First-principles data

Fd-3m Bi2Ir2O7(110) on F-43m ZnTe(110) by r²SCAN+rVV10 → shortest distance across the interface 1.88 Å, interface dipole 0.52 eV